First-principles data

| Formula | Symmetry | Case | Theory | Result |
|---|---|---|---|---|
| NaVF3 | R3c, no. 161 | start: HSE06 | spin-polarised G0W0 from HSE06 (with PBE+U's spin-orbit coupling added) | SOC-corrected G₀W₀ bandgap (HSE06 starting point) 5.79 eV; CBM spin splitting (G0W0+SOC, HSE06 starting point) 0.00 eV; E(lowest empty d) − E_CBM (G₀W₀/HSE06 + SOC) 2.43 eV |
| SbAs3Se6 | P1 | - | hybrid DFT (HSE06) | theoretical energy gap 1.90 eV |